Task: estimate the r2SCAN result for a sheet of As2SeS2.
Answer: ionization energy 5.98 eV

Task: estimate the PBEsol result for a sheet of ordered SnS1.5Se0.5.
Answer: ionization energy 6.16 eV

Q: What does PBE give for a sheet of Zr3SSe5 (on the lattice of Pt3SSe5)?
A: The ionization energy is 5.54 eV.

Task: estimate the r2SCAN result for a sheet of platinum(IV) selenide (PtSe2) (+4.8% biaxial strain in its plane).
Answer: ionization energy 5.90 eV